Calculated properties

regular Si-Si bond with added NH near the interface of SiO2 on Si0.75Ge0.25(001) strained to Si, 1.6 Å into the Si0.75Ge0.25 from interface 1; hybrid DFT (HSE06) (remark: one site in one model; shallow levels aren't counted; a lower structure may be missing); stable charge state across the Si$_{0.75}$Ge$_{0.25}$ band gap 0.00 e